DFT results

compound, theory, grafting energy [eV per site], ionisation potential [eV]
diamond C(111) surface with 2/3 ML H and 1/3 ML OH at a strain of −1.5%, LDA, 0.262, 4.00